First-principles data

| crystal | system | functional | remark | isotropic ¹⁷⁷Hf hyperfine coupling a [MHz] | axial ¹⁷⁷Hf hyperfine coupling b (A∥ = a + 2b) [MHz] |
|---|---|---|---|---|---|
| m-HfO₂ | Hf-site Sr (Sr_{Hf}), charge -1, spin 1/2, about C1 symmetry, nucleus: Hf with 7 O at 1.97 to 2.30 Å, 2.09 Å from the atom with the most spin | DD-PBE0 on HSE06 geometries | this charge is never the stable one; the isotropic part lacks core polarization | -22.0 | -1.05 |